Computed values

Calculations on Ar trapped at a vacancy of C in Ti2AlC (P63/mmc) with PBEsol on rescaled r2SCAN geometries (remark: not checked against measurements) yield a log10 of the vacancy concentration per host atom required to trap 50% of the Ar at 100 °C of -9.1, a log10 of the vacancy concentration per host atom required to trap 50% of the Ar at 400 °C of -5.2 and a log10 of the vacancy concentration per host atom required to trap 50% of the Ar at 800 °C of -3.4.
With DFT (r2SCAN), we obtain for Ar trapped at a vacancy of Si in RhSi (Pnma) (remark: not checked against measurements; the small cell strains the interstitial, raising its energy) a log10 of the vacancy concentration per host atom required to trap 50% of the Ar at 100 °C of -64.8, a log10 of the vacancy concentration per host atom required to trap 50% of the Ar at 400 °C of -36.1 and a log10 of the vacancy concentration per host atom required to trap 50% of the Ar at 800 °C of -22.7.
With RPBE on rescaled r2SCAN geometries, we obtain for Ar trapped at a vacancy of W in WN (Pm-3m) (remark: not checked against measurements; the lowest interstitial has a host atom off its site, which may take a high barrier to reach; in the undisturbed crystal it would dissolve less, bind to vacancies much more strongly and perhaps move faster; the small cell strains the interstitial, raising its energy) a log10 of the vacancy concentration per host atom required to trap 50% of the Ar at 100 °C of -75.2, a log10 of the vacancy concentration per host atom required to trap 50% of the Ar at 400 °C of -41.8 and a log10 of the vacancy concentration per host atom required to trap 50% of the Ar at 800 °C of -26.3.